DFT results

SevenNet-0 (machine-learned potential) predicts that PtGdPO [P4/nmm] (remark: doubtful: it relaxed to a cell whose proportions differ from the given one's by over 8%) has a C11 of 145.5 GPa, a C12 of 85.17 GPa, a C13 of 54.48 GPa, a C33 of 80.53 GPa and a C44 of -11.85 GPa. SevenNet-l3i5 (machine-learned potential) gives In3Mg [Pm-3m] a C11 of 34.99 GPa, a C12 of 30.34 GPa and a C44 of -0.03 GPa. SevenNet-0 (machine-learned potential) gives Fe4USi4 [I4/m] (remark: not the ground state) a C11 of 158.4 GPa, a C12 of 161.1 GPa, a C13 of 61.94 GPa, a C33 of 275.1 GPa and a C44 of 37.78 GPa. DFT (PBEsol) gives AlCuF4 [P-43m] (remark: doubtful: the cell is unstable against strain in DFT) a C11 of 63.08 GPa, a C12 of 59.23 GPa and a C44 of -51.58 GPa. GFN1-xTB (tight binding) gives PbTe [P63/mmc] (started as wurtzite) a C11 of 106.0 GPa, a C12 of 110.3 GPa, a C13 of -7.70 GPa, a C33 of 251.3 GPa, a C44 of 9.95 GPa and an energy relative to the NiAs-type phase of 135.7 meV atom⁻¹. PET-OMat-S (machine-learned potential) predicts that NiBa2Ge2O7 [P-42_1m] has a C11 of 82.15 GPa, a C12 of 88.99 GPa, a C13 of 50.11 GPa, a C33 of 110.6 GPa and a C44 of 29.56 GPa. PET-OMAD-S (machine-learned potential) predicts that Cu2YAl [Fm-3m] (lattice fixed to that of AlYAg2) has a C11 of 69.45 GPa, a C12 of 37.00 GPa and a C44 of -33.40 GPa. PET-OMat-S (machine-learned potential) predicts that Co2VGe [Fm-3m] has a C11 of 194.0 GPa, a C12 of 196.6 GPa and a C44 of 110.1 GPa. PET-OMAD-S (machine-learned potential) gives GaKS2 [I-42d] a C11 of 75.84 GPa, a C12 of 27.28 GPa, a C13 of 22.41 GPa, a C33 of 25.32 GPa and a C44 of 15.54 GPa. PET-MAD-S 1.6 (machine-learned potential) gives AlInPbF6 [P312] (remark: doubtful: the cell is unstable against strain in DFT) a C11 of 57.46 GPa, a C12 of 76.74 GPa, a C13 of 19.16 GPa, a C33 of 24.90 GPa and a C44 of 7.19 GPa. PET-OMat-S (machine-learned potential) predicts that Al2Ag5Y [I4/mmm] has a C11 of 97.66 GPa, a C12 of 54.97 GPa, a C13 of 77.10 GPa, a C33 of 101.7 GPa and a C44 of -23.55 GPa. DFT (r2SCAN) gives NbLaO4 [I4_1/amd] (lattice fixed to that of LuNbO4) a C11 of 358.6 GPa, a C12 of 143.1 GPa, a C13 of 164.8 GPa, a C33 of 404.1 GPa and a C44 of -30.43 GPa.